According to HSE06, K2NaSe2Br in P63/mmc has a theoretical least direct gap of 2.20 eV. At the r2SCAN+rVV10 level, K2BaTiS4 in I-42m shows an energy of formation of -1.76 eV per atom. According to r2SCAN+rVV10, LuBiO3 in Ccc2 has an energy of formation of -2.49 eV per atom. According to r2SCAN fit to orders, Monte Carlo, LiFeCr4Se8 in F-43m (transition: Curie) has a Curie temperature by the fit to orders of 248 K.